Computed values

Sr$_{3}$SnH$_{2}$ (Cmcm); DFT-PBEsol; min. optical phonon freq. at Γ (imag. as negative): 31.51 1/cm
Cu$_{2}$CaGeSe$_{4}$ (I-42m); PET-OMat-S (machine-learned potential); min. optical phonon freq. at Γ (imag. as negative): 46.85 1/cm
C10H10Cl4N2Pt (C2/m), at 1 GPa; r2SCAN+D3(BJ); min. optical phonon freq. at Γ (imag. as negative): 53.28 1/cm
Au$_{5}$Cu$_{4}$Ge$_{2}$Sb (P3m1); PET-OMat-S (machine-learned potential); min. optical phonon freq. at Γ (imag. as negative): 16.78 1/cm